First-principles data

Zr11Co4Cu9 (Cmmm, No. 65) by r2SCAN => magnetic moment per atom 0.1 μB per atom
FeSc2NpO8 (Cmmm, No. 65) by r2SCAN+U => magnetic moment per atom 0.0 μB per atom